Computed values

At the HSE06 on r²SCAN geometries level, an In atom (bonded to 5 O; 2.81 Å from the defect) at interstitial H (charge -1; as a hydroxyl; nearest metals Zn at 2.3 Å, In at 2.5 Å, Zn at 2.6 Å, In at 2.8 Å and In at 2.8 Å) in amorphous indium gallium zinc oxide with an atomic ratio of In:Ga:Zn = 2:1:3 (remark: such values missed their lab check, which had only other elements; a learned potential made the glass; it may ionize in a larger cell; metals trap two of the electrons, and in HSE06 such forms are almost never as stable as charge +1) shows a quadrupole coupling C_Q of ¹¹⁵In of -197 MHz.
According to DFT-PBEsol, a (110)-stacked superlattice of perovskite-structured SrTiO$_3$ and SrZrO$_3$ (2/2 layers, relaxed at zero stress, Pc, referred to pseudocubic axes, a ≤ b) (remark: the same calculation in PBEsol on the r2SCAN+rVV10 structure missed its lab check) has an optical permittivity along a of 5.26, an optical permittivity along b of 5.26 and an optical permittivity along c of 4.95.
According to HSE06 on r²SCAN geometries, an O atom (bonded to 2 In and 2 Zn at 1.96 to 2.20 Å) in amorphous In-Zn mixed oxide with a molar In-to-Zn ratio of 1:5 (defect-free quenched configuration #4) (remark: such values missed their lab check; a learned potential made the glass; the sign means little, as η is near 1) has a quadrupole coupling C_Q of ¹⁷O of -2.80 MHz.
According to B3LYP-D4/C-PCM, the second transition state in the aqueous cleavage of the Si-C bond of SiF3-C(SiH3)3 (a cluster model of SiC or SiCO) by HF (3 further explicit waters, etchant at 1 mol/L, associative path; at this point: Si-C breaks and H transfer) has a Si-C distance (bond to the leaving group) of 2.927 Å and a magnitude of the imaginary frequency of 206 cm-1.
According to r²SCAN+rVV10, an isolated slab with 8 metal-atom layers built from bulk antipolar Pbca Hf$_{0.5}$Zr$_{0.5}$O$_2$ in the (210) orientation (indexed with a = 10.0 Å, b = 5.2 Å, c = 5.1 Å, alternating Hf/Zr layers, coverage of 3 H$_2$O per 73 Å² surface cell on each side) (remark: not checked against measurements; sensitive to the arrangement of H) has a magnitude of the difference between its faces' vacuum levels of 0.08 eV and a change in ionisation energy from the bare film (from the bulk band edge, mean of both faces) of 0.35 eV.
According to r²SCAN on HSE06 geometries, Mo on Ga's site in wurtzite GaN in P63mc (charge +2, spin 1/2, about Cs symmetry, nucleus: N with 1 Mo at 1.93 Å and 3 Ga at 2.03 Å, 1.93 Å from the atom with the most spin) (remark: in a test radical the isotropic part was over 25% off the all-electron value) has an isotropic ¹⁴N hyperfine coupling a of 0.19 MHz and an axial ¹⁴N hyperfine coupling b (A∥ = a + 2b) of 2.59 MHz.
According to ωB97M-V/SMD//B3LYP-D4 with no outer waters, [Ba(C$_2$O$_4$)(H$_2$O)$_8$] in water (tricapped trigonal prismatic, singlet, ligand bound by 1 carboxyl O; ligand, in any protonation state: oxalate) has a HOMO energy of -9.235 eV, a LUMO energy (may be a diffuse state) of 0.310 eV, a continuum solvation energy of -394.7 kJ/mol and a dipole moment of 35.82 D.
According to ωB97M-V/C-PCM//B3LYP-D4, Si–H bond breaking in the silicon cluster model Si(SiH$_3$)F$_2$–H by the OH⁻ anion and N(CH$_3$)$_4$⁺ cation in aqueous solution (associative reaction path, 1 M etchant as a preformed complex, 3 added explicit waters) (remark: this method missed its lab check) has a Gibbs energy of the reactant complex relative to the separated reactants (25 °C) of 34.2 kJ/mol, a Gibbs energy of the first intermediate relative to the separated reactants (adduct, 25 °C) of -71.1 kJ/mol, a Gibbs energy of the second intermediate relative to the separated reactants (with the bond broken and a new group on the center, 25 °C) of -9.8 kJ/mol and a Gibbs energy of the product complex relative to the separated reactants (25 °C) of -161.0 kJ/mol.